DFT results

Within DFT-r2SCAN, an O vacancy in amorphous Ga-Zn oxide (Ga:Zn = 5:1) (174-atom sample no. 7) (remark: a learned potential made the glass; not checked against measurements) is found to have a macroscopic migration barrier, highest saddle on the easiest long-range path minus deepest-site energy, q = +2 of 1.40 eV.

Within DFT-r2SCAN, H_i defect in amorphous In-Ga-Zn oxide, cation ratio In:Ga:Zn = 3:2:1 (averaged over samples) (remark: a learned potential made the glass; the activation energy is too high, to judge by measurements) is found to have a macroscopic migration barrier, highest saddle on the easiest long-range path minus deepest-site energy, q = +1 of 1.21 eV.

amorphous indium gallium oxide (In:Ga = 3:1 in atomic ratio) with interstitial hydrogen (independent structural model 8 with 180 atoms) was studied in DD-PBE0 (remark: a learned potential made the glass; the activation energy is too high, to judge by measurements), where its macroscopic migration barrier, highest saddle on the easiest long-range path minus deepest-site energy, q = +1 equals 1.48 eV.

Within DFT-HSE06, H_i defect in amorphous In-Ga-Zn oxide, cation ratio In:Ga:Zn = 3:1:1 (independent structural model 7 with 168 atoms) (remark: a learned potential made the glass; the activation energy is too high, to judge by measurements) is found to have a macroscopic migration barrier, highest saddle on the easiest long-range path minus deepest-site energy, q = +1 of 1.27 eV.

Within DD-PBE0, oxygen vacancy (V_O) in amorphous indium gallium oxide with In:Ga = 1:5 (independent structural model 7 with 180 atoms) (remark: a learned potential made the glass; not checked against measurements) is found to have a macroscopic migration barrier, highest saddle on the easiest long-range path minus deepest-site energy, q = +2 of 1.32 eV.

oxygen vacancy in amorphous In–Ga–Zn–O (In:Ga:Zn = 2:1:2) (independent structural model 7 with 161 atoms) was studied in DD-PBE0 (remark: a learned potential made the glass; not checked against measurements; the highest saddle's energy is only estimated), where its macroscopic migration barrier, highest saddle on the easiest long-range path minus deepest-site energy, q = +2 equals 1.31 eV.

V_O in a-InGaZnO4 (cooling rate 3 K/ps) (independent structural model 4 with 168 atoms) was studied in DFT-HSE06 (remark: a learned potential made the glass; not checked against measurements), where its macroscopic migration barrier, highest saddle on the easiest long-range path minus deepest-site energy, q = +2 equals 2.12 eV.

amorphous indium zinc oxide (In:Zn = 2:1 in atomic ratio) with interstitial hydrogen (independent structural model 3 with 168 atoms) was studied in DFT-r2SCAN (remark: a learned potential made the glass; the activation energy is too high, to judge by measurements), where its macroscopic migration barrier, highest saddle on the easiest long-range path minus deepest-site energy, q = +1 equals 1.62 eV.

amorphous indium gallium oxide (In:Ga = 2:1 in atomic ratio) with interstitial hydrogen (independent structural model 5 with 180 atoms) was studied in DFT-HSE06 (remark: a learned potential made the glass; the activation energy is too high, to judge by measurements), where its macroscopic migration barrier, highest saddle on the easiest long-range path minus deepest-site energy, q = +1 equals 1.26 eV.

Within HSE06 (relaxed in HSE06), an O vacancy in amorphous Ga-Zn oxide (Ga:Zn = 1:5) (150-atom sample no. 6) (remark: a learned potential made the glass; not checked against measurements; corrected for the glass's own relaxation) is found to have a macroscopic migration barrier, highest saddle on the easiest long-range path minus deepest-site energy, q = +2 of 1.30 eV.

Within DFT-HSE06, oxygen vacancy in amorphous In–Ga–Zn–O (In:Ga:Zn = 4:1:1) (independent structural model 6 with 174 atoms) (remark: a learned potential made the glass; not checked against measurements) is found to have a macroscopic migration barrier, highest saddle on the easiest long-range path minus deepest-site energy, q = +2 of 1.11 eV.

Within DFT-r2SCAN, H_i in a-In2O3 (independent structural model 3 with 180 atoms) (remark: a learned potential made the glass; the activation energy is too high, to judge by measurements) is found to have a macroscopic migration barrier, highest saddle on the easiest long-range path minus deepest-site energy, q = +1 of 1.42 eV.

oxygen vacancy in amorphous In–Ga–Zn–O (In:Ga:Zn = 4:2:3) (independent structural model 5 with 168 atoms) was studied in DFT-HSE06 (remark: a learned potential made the glass; not checked against measurements), where its macroscopic migration barrier, highest saddle on the easiest long-range path minus deepest-site energy, q = +2 equals 1.58 eV.

Within HISS, interstitial H in amorphous In-Ga-Zn oxide (In:Ga:Zn = 2:1:3) (162-atom sample no. 4) (remark: a learned potential made the glass; the activation energy is too high, to judge by measurements; the highest saddle's energy is only estimated) is found to have a macroscopic migration barrier, highest saddle on the easiest long-range path minus deepest-site energy, q = +1 of 1.43 eV.

Within DD-PBE0, oxygen vacancy (V_O) in amorphous gallium zinc oxide with Ga:Zn = 1:1 (independent structural model 8 with 162 atoms) (remark: a learned potential made the glass; not checked against measurements) is found to have a macroscopic migration barrier, highest saddle on the easiest long-range path minus deepest-site energy, q = +2 of 2.38 eV.

Within HSE06 (relaxed in HSE06), interstitial H in amorphous In-Ga-Zn oxide (In:Ga:Zn = 1:3:2) (168-atom sample no. 4) (remark: a learned potential made the glass; the activation energy is too high, to judge by measurements) is found to have a macroscopic migration barrier, highest saddle on the easiest long-range path minus deepest-site energy, q = +1 of 1.32 eV.

interstitial H in amorphous In-Ga-Zn oxide (In:Ga:Zn = 1:3:6) (154-atom sample no. 1) was studied in HISS (remark: a learned potential made the glass; the activation energy is too high, to judge by measurements), where its macroscopic migration barrier, highest saddle on the easiest long-range path minus deepest-site energy, q = +1 equals 1.40 eV.

Within HISS, H_i defect in amorphous In-Ga-Zn oxide, cation ratio In:Ga:Zn = 10:1:1 (independent structural model 5 with 177 atoms) (remark: a learned potential made the glass; the activation energy is too high, to judge by measurements) is found to have a macroscopic migration barrier, highest saddle on the easiest long-range path minus deepest-site energy, q = +1 of 1.81 eV.

an O vacancy in amorphous In-Zn oxide (In:Zn = 5:1) (174-atom sample no. 6) was studied in HISS (remark: a learned potential made the glass; not checked against measurements; the highest saddle's energy is only estimated), where its macroscopic migration barrier, highest saddle on the easiest long-range path minus deepest-site energy, q = +2 equals 1.40 eV.

an O vacancy in amorphous In-Ga-Zn oxide (In:Ga:Zn = 2:3:1) (174-atom sample no. 4) was studied in DFT-r2SCAN (remark: a learned potential made the glass; not checked against measurements; corrected for the glass's own relaxation), where its macroscopic migration barrier, highest saddle on the easiest long-range path minus deepest-site energy, q = +2 equals 1.33 eV.

Within HISS, an O vacancy in amorphous In-Ga oxide (In:Ga = 1:1) (180-atom sample no. 5) (remark: a learned potential made the glass; not checked against measurements) is found to have a macroscopic migration barrier, highest saddle on the easiest long-range path minus deepest-site energy, q = +2 of 0.96 eV.

Within HSE06 (relaxed in HSE06), oxygen vacancy in amorphous In–Ga–Zn–O (In:Ga:Zn = 2:1:1) (independent structural model 6 with 171 atoms) (remark: a learned potential made the glass; not checked against measurements) is found to have a macroscopic migration barrier, highest saddle on the easiest long-range path minus deepest-site energy, q = +2 of 1.14 eV.

Within DD-PBE0, oxygen vacancy in amorphous In–Ga–Zn–O (In:Ga:Zn = 1:2:1) (independent structural model 4 with 171 atoms) (remark: a learned potential made the glass; not checked against measurements; corrected for the glass's own relaxation) is found to have a macroscopic migration barrier, highest saddle on the easiest long-range path minus deepest-site energy, q = +2 of 1.87 eV.

Within DD-PBE0, oxygen vacancy (V_O) in amorphous indium zinc oxide with In:Zn = 1:1 (independent structural model 7 with 162 atoms) (remark: a learned potential made the glass; not checked against measurements; corrected for the glass's own relaxation) is found to have a macroscopic migration barrier, highest saddle on the easiest long-range path minus deepest-site energy, q = +2 of 1.44 eV.

Within DFT-HSE06, amorphous indium zinc oxide (In:Zn = 1:2 in atomic ratio) with interstitial hydrogen (independent structural model 6 with 156 atoms) (remark: a learned potential made the glass; the activation energy is too high, to judge by measurements) is found to have a macroscopic migration barrier, highest saddle on the easiest long-range path minus deepest-site energy, q = +1 of 1.36 eV.